{"formula": "TaLaSr2As4", "sg": "C2/m", "xc": "PET-MAD-S 1.6 (machine-learned potential)", "enthalpy of formation [eV per atom]": -1.18}
{"formula": "HfZrO4 (hafnium zirconate)", "sg": "Cmmm", "case": "(100) slab, 6.8 Å film", "xc": "DFT (PBEsol)", "conduction band minimum below the vacuum level [eV]": 3.39}
{"formula": "MoW4(0001)", "sg": "R-3m", "case": "9.1 Å film", "xc": "DFT (PBEsol)", "calculated energy band gap [eV]": 0.00}
{"formula": "TiS (titanium monosulphide)", "sg": "P63/mmc", "case": "(10-10) slab, 5.6 Å film", "xc": "DFT (PBEsol)", "work function [eV]": 3.94}
{"formula": "NbSe2 (niobium(IV) selenide)", "sg": "P63/mmc", "case": "two-dimensional crystal, 4 layers", "xc": "optB88-vdW", "cleavage energy E_cl [J/m^2]": 0.47}
{"formula": "wurtzite lithium chloride(10-10)", "case": "3.4 Å film", "xc": "r2SCAN meta-GGA", "ionisation energy [eV]": 7.98}
{"formula": "Sn2TiSiO8", "sg": "C2/m", "xc": "DFT (PBEsol)", "remark": "doubtful: it includes the strain energy of another functional's geometry", "enthalpy of formation [eV per atom]": -2.25}
{"formula": "LaZnSbO", "sg": "P4/nmm", "case": "(100) surface, 4.2 Å film", "xc": "DFT (PBEsol)", "surface formation energy [J/m^2]": 0.68}